Computed values

InPtNi$_4$ (F$\bar{4}$3m, No. 216)
functional: r2SCAN+SOC
m$_L$(Ni) with spins along the a direction: 0.024 μB
m$_L$(Pt) with spins along the a direction: 0.035 μB

Ti$_5$Te$_8$ (C2/m, No. 12)
functional: r2SCAN+rVV10
elastic stiffness constant C$_{46}$: -8.1 GPa

C19H24Cl2N2O9 (P1)
functional: r2SCAN+rVV10
bulk-to-shear modulus ratio: 2.49
longitudinal wave speed c$_L$: 3.69 km s⁻¹
transverse speed of sound: 1.88 km s⁻¹
mean acoustic wave velocity: 2.11 km s⁻¹
Debye temperature (Θ$_D$): 299 K
minimum lattice thermal conductivity κ$_{min}$: 0.94 W/mK

Ca2PtAs2 (C2/m)
functional: DFT (r2SCAN)
ρλ product along the least favorable axis: 58.7 ×10⁻¹⁶ Ω m²

SrAgW2O8 (P-1)
functional: DFT (r2SCAN)
average on-site plus induced spin moment μ$_s$ per Ag: 0.75 μB

FeGdSi (P4/nmm, No. 129)
functional: DFT (r2SCAN)
ε″ (interband, 0.5 eV): 25
ε″ (interband, 0.75 eV): 25
ε″ (interband, 1 eV): 27
ε″ (interband, 1.25 eV): 24
ε″ (interband, 1.5 eV): 22
ε″ (interband, 2 eV): 15

PdAgNa$_2$O$_4$ (P2/m, No. 10)
functional: hybrid DFT (HSE06)
calculated E$_{gap}$: 1.85 eV

LaRuZn (P21/c), 99Ru Mössbauer spectrum
functional: DFT (r2SCAN)
isomer shift (IS) at the Ru site relative to Ru metal: -0.04 mm/s
Ru quadrupole coupling constant: 0.72 mm/s
V$_{zz}$ at the Ru nucleus: 9.36 ×10²¹ V/m²
asymmetry parameter η of the Ru EFG tensor: 0.63